Q: What does optB88-vdW give for Zr3Cu4Si2 (P-62m, no. 189) (with the lattice vectors of Zr3Cu4Ge2)?
A: The density of states within about 0.2 eV of the Fermi level is 0.413 states/eV per atom.

Q: What does PBEsol+U give for BaFeAsO6 (P312) (remark: not the ground state)?
A: The mean electron effective mass is 1.26 electron masses.